First-principles data

[r²SCAN] an As vacancy near the interface of Al2O3 on In0.5Ga0.5As(110), 3.1 Å into the In0.5Ga0.5As from interface 1, the upper (110) face of In0.5Ga0.5As against Al2O3, at a site bonded to 2 Ga + 2 In (remark: one site in one model; one charge is only metastable; not converged with the cell's size; the same calculation in HSE06 missed its lab check): Fermi level position above the In₀.₅Ga₀.₅As VBM where the stable charge state changes between +3 and +1 = -0.34 eV, Fermi level position above the In₀.₅Ga₀.₅As VBM where the stable charge state changes between +2 and +1 = -0.42 eV